{"formula": "encounter complex for gas-phase conversion of SiH3N(CH3)2 and BH3 into SiH4 and BH2N(CH3)2 by ligand exchange", "case": "multiplicity: singlet", "xc": "ωB97X-D3(BJ)", "B-N internuclear distance for the bond formed in going from reactants to products [Å]": 1.65, "Mayer bond order of the B–N bond formed in the reaction": 0.70}
{"formula": "gaseous RhCl2⁺", "case": "quintet, cation of: rhodium dichloride", "xc": "r2SCAN-D4//ωB97X-D3(BJ)", "remark": "a ground state's spin is unsure", "ΔE_elec(triplet − quintet) [eV]": 0.25}